First-principles data

Q: What does DFT-PBEsol give for titanium incorporated on the aluminum sublattice in AlSb (aluminum antimonide) [F-43m] (charge state -1, 2 unpaired electrons) (remark: its small supercell probably lowers the symmetry)?
A: The Ti–Sb distance to the 4 nearest Sb neighbors is 2.70 angstrom and the Ti–Sb bond-stretching force constant (4 nearest Sb neighbours) is 5.7 eV/Å².